Calculations on ThLa<sub>3</sub>Si<sub>8</sub> [C222] with r²SCAN yield a crystal density of 5.64 g cm⁻³, an E<sub>compound</sub> − E<sub>competing</sub> phases of 14 meV atom⁻¹, an energy of cohesion of 5.26 eV/atom and a total density of states (TDOS) at E<sub>F</sub> of 0.50 per eV per atom.
Calculations on Tl<sub>2</sub>SeO<sub>3</sub> [P-3m1] with a fit to the RPA's screening (on r2SCAN's bands) yield a reciprocal screening length of 1.22 Å⁻¹.
Calculations on TlNbO2F2 [Cc] with HSE06 yield a calculated minimum direct band gap of 4.14 eV.
Calculations on Al<sub>4</sub>AgNaK<sub>2</sub>S<sub>8</sub> [P2<sub>1</sub>/c] with Boltzmann equation in r2SCAN+rVV10 yield a proportion of κ<sub>lat</sub> due to interband phonon tunnelling at 300 K (r2SCAN with vdW interactions) of 53 %, a κ<sub>ph</sub> anisotropy ratio (max/min, 300 K, r2SCAN-BTE) of 1.33, a minimum over directions of the lattice thermal conductivity κ<sub>l</sub> at 300 K from r2SCAN Boltzmann transport of 0.66 W/(m K), a r2SCAN+vdW average phonon linewidth-to-frequency ratio at 300 K of 4.4 % and a direction-averaged lattice contribution to the thermal conductivity at 300 K from Boltzmann transport theory at the r2SCAN level of 0.77 W/(m K).
With r²SCAN, we obtain for Ba4AlVO8 [Pc] a rigidity modulus of 33 GPa and a modulus of elasticity of 84 GPa.
With r²SCAN, we obtain for Sc<sub>5</sub>CS<sub>4</sub> [I4/m] a crystal density of 3.60 g cm⁻³, an E<sub>compound</sub> − E<sub>competing</sub> phases of 23 meV atom⁻¹, an energy of cohesion of 5.84 eV/atom and a total density of states (TDOS) at E<sub>F</sub> of 0.44 per eV per atom.
Calculations on Sn<sub>3</sub>BiTe<sub>2</sub> [P-3m1] with r2SCAN+rVV10, from the optical spectrum yield an intraband plasma energy ħω_p of 2.22 eV.
Calculations on the (101) surface of Al<sub>2</sub>BeSiN<sub>4</sub> [I-42m] with r²SCAN yield a surface energy of 3.06 J m-2.
With r²SCAN, we obtain for ThNd<sub>9</sub> [P4/m] a r2SCAN logarithmically averaged phonon energy ħω_log of 7.4 meV, a r2SCAN London penetration depth λ<sub>L</sub> in the clean limit of 74 nm, an intrinsic coherence length ξ<sub>0</sub> from r²SCAN of 41 nm, a relative width of the superconducting gap distribution on the Fermi surface (r2SCAN functional) of 16 % and a twice the first moment of the Eliashberg function α²F(ω) in r2SCAN of 72 meV².
Calculations on GaSi2As [R3m] with r²SCAN yield a calculated minimum direct band gap of 0.47 eV.
Calculations on PtNi<sub>8</sub> [Immm] with r²SCAN yield a formation energy from the elements of -0.01 eV/atom.
Calculations on Co<sub>4</sub>Mn<sub>3</sub>As<sub>4</sub> [P-43m] with a learned potential, quasi-harmonic to first order, on a structure that the potential relaxed and DFT didn't yield an average linear thermal expansion coefficient at 300 K (machine-learning potential) of 12.8 10⁻⁶/K, a MLIP-predicted mean CLTE, 300 K to 1000 K of 13.6 10⁻⁶/K, an average Grüneisen parameter at 300 K from a machine-learning potential of 1.60, a thermal pressure coefficient αK_T at 300 K (MLIP) of 4.07 MPa/K, an axial thermal expansivity along a at T = 300 K using a machine-learned force field of 12.8 10⁻⁶/K and a coefficient of thermal expansion in the b direction at 300 K calculated with a machine learning interatomic potential of 12.8 10⁻⁶/K.